{"compound": "Y2Zn3Sn3", "space_group": "Pmmm, #47", "method": "r2SCAN", "Y 4d orbital occupancy per atom": 2.7, "centre of gravity of the occupied Y 4d states with respect to the Fermi energy [eV]": -2.47, "Zn 3d orbital occupancy per atom": 10, "centre of gravity of the occupied Zn 3d states with respect to the Fermi energy [eV]": -7.50, "Sn 5s orbital occupancy per atom": 1.5, "centre of gravity of the occupied Sn 5s states with respect to the Fermi energy [eV]": -7.65}
{"compound": "Ba12PtAu6", "space_group": "R-3", "method": "r2SCAN", "Ba 5p orbital occupancy per atom": 6.0, "centre of gravity of the occupied Ba 5p states with respect to the Fermi energy [eV]": -14.60, "Pt 5d orbital occupancy per atom": 9.5, "centre of gravity of the occupied Pt 5d states with respect to the Fermi energy [eV]": -3.36, "Au 5d orbital occupancy per atom": 9.8, "centre of gravity of the occupied Au 5d states with respect to the Fermi energy [eV]": -4.82}
{"compound": "Sm3NbO4S3", "space_group": "Pna21, #33", "method": "r2SCAN", "Sm 5d orbital occupancy per atom": 1.5, "occupied Sm 5d band centre relative to the VBM [eV]": -3.21, "Nb 4d orbital occupancy per atom": 2.8, "occupied Nb 4d band centre relative to the VBM [eV]": -4.31, "O 2p orbital occupancy per atom": 4.8, "occupied O 2p band centre relative to the VBM [eV]": -3.36}
{"compound": "Ba3Ce2PaP6", "space_group": "C2/m, #12", "method": "r2SCAN+rVV10", "Ba 5p orbital occupancy per atom": 6.0, "centre of gravity of the occupied Ba 5p states with respect to the Fermi energy [eV]": -13.11, "Ce 5d orbital occupancy per atom": 2.1, "Ce 4f orbital occupancy per atom": 1.0, "centre of gravity of the occupied Ce 4f states with respect to the Fermi energy [eV]": -0.54, "Pa 6d orbital occupancy per atom": 3.0}